[PBEsol on HSE06 geometries] gallium nitride, Tc substitutional on Ga, charge +1, spin 1/2, about Cs symmetry, nucleus: Ga with 4 N at 1.92 to 2.01 Å, 3.12 Å from the atom with the most spin: ⁶⁹Ga quadrupolar coupling constant C_Q = 22.7 MHz, Voronoi spin population of the atom = 0.014 electrons